Calculated properties

## amorphous InGaZnO4 of low density (5.53 g/cm³), Zn atom (with a share of the trapped electrons; neighbours O at 1.88, 2.14 and 2.14 Å; nearest metal In at 2.60 Å; 3.89 Å from the defect) at an O vacancy holding one H (charge -1; as H on metal; the missing O was bonded to 1 In and 2 Ga; nearest metals Ga at 1.6 Å, In at 2.3 Å, Ga at 2.6 Å, Zn at 3.5 Å and Ga at 3.5 Å)
HSE06 on r2SCAN geometries results
remark: such values missed their lab check; a learned potential made the glass; metals trap two of the electrons, and in HSE06 such forms are almost never as stable as charge +1; includes a lasting rearrangement of the glass
zinc-67 quadrupolar coupling C_Q: -31.1 MHz
EFG tensor asymmetry: 0.19